| formula | method | remark | result |
|---|---|---|---|
| gas-phase reaction [B(CF3)3]2 → 2 B(CF3)3 | ωB97M-V//PBE0-D3(BJ) | not checked against measurements; a species has a lower, rearranged form; the dimer is a loose pair | Gibbs energy of reaction at 298 K and 1 bar -19 kJ/mol |
| gas-phase reaction WEtCl5 → WCl5 + Et | ωB97M-V//PBE0-D3(BJ) | spin-orbit coupling is treated only roughly | Gibbs energy of reaction at 298 K and 1 bar 20 kJ/mol; Gibbs energy of reaction at 500 K and 1 bar -18 kJ/mol |